DFT results

According to r2SCAN, Zn substituting for Cd (3-fold site) in KCd4P3 (R-3m) (1 in 16) has an a of 4.335 Å, a cell parameter along the c axis of 35.81 Å, an avg. dopant–NN distance (3 neighbors) of 2.391 Å and a relative variation of the volume per atom of -1.051 %. At the HISS level, the (100) surface of Ta8Pd (I4/mmm) (14.4 Å film) shows a computed band gap of 0.00 eV. At the GAM level, a (100)-oriented surface of ScNiSn (Pnma) (6.6 Å film) shows a workfunction of 3.86 eV. At the r2SCAN+SOC level, a neutral vacancy on the Ga sublattice (6-fold site) in YPtGa4 (P21/m) (24-atom cell) shows a N(E) within ~0.4 eV of EF of 0.290 states/eV per atom.